optB88-vdW run on ordered W0.75Mo0.25Se2 in Pmm2, #25, +3% biaxial strain parallel to (010), zero out-of-plane strain finished: calculated smallest direct gap = 1.148 eV